BF3* → BF2* + F* on Mo(111) / harmonic transition-state theory on rev-vdW-DF2 (remark: this method missed its lab check on barriers) / log10 k_fwd (s⁻¹) at 200 °C: 9.8 / log10 k_fwd (s⁻¹) at 300 °C: 10.4 / log10 k_fwd (s⁻¹) at 400 °C: 10.9 / log₁₀(k_−1/s⁻¹), reverse step, per site with θ = 1 for each reacting adsorbate, T = 300 °C: 10.8 / log10 of the probability of reaction per surface impingement from the gas at 300 °C: 0.0
reaction Hacac* → acac* + H* on Si-terminated IrSi(011) (axes b < a < c), Hacac: acetylacetone (enol), acac: acetylacetonate / harmonic transition-state theory on r2SCAN+rVV10//rev-vdW-DF2 (remark: the same calculation in rev-vdW-DF2 missed its lab check on barriers) / log10 k_fwd (s⁻¹) at 200 °C: 12.2 / log10 k_fwd (s⁻¹) at 300 °C: 12.3 / log10 k_fwd (s⁻¹) at 400 °C: 12.5 / log₁₀(k_−1/s⁻¹), reverse step, per site with θ = 1 for each reacting adsorbate, T = 300 °C: 6.5 / log10 of the probability of reaction per surface impingement from the gas at 300 °C: 0.0